First-principles data

compound & case & functional & mean displacement of the anions along the polar axis from the cubic fluorite positions [Å] \\
\hline
polar orthorhombic (Pca21) HfO$_2$ with Ca on 6.25% of the cation sites and compensating vacancies on 3.12% of the O sites & (111) film at +2% biaxial strain, one quasi-random Hf30Ca2O62 cell & r2SCAN+rVV10 & 0.243 \\